When Al_Ru at the Σ3 (112)[1-10] STGB in CsCl-type RuAl (energetically preferred site, antisite coverage of one per 0.87 nm²) is calculated with r2SCAN meta-GGA (remark: the host has moments that may be an artifact), the minimum Al-Ru distance from the antisite atom is 2.51 angstrom, the nearest-neighbour Al-Al distance of the antisite atom is 2.64 angstrom, the QTAIM charge of the Al antisite atom is 1.24 e and the Voronoi atomic volume of the antisite Al atom is 14.4 Å³.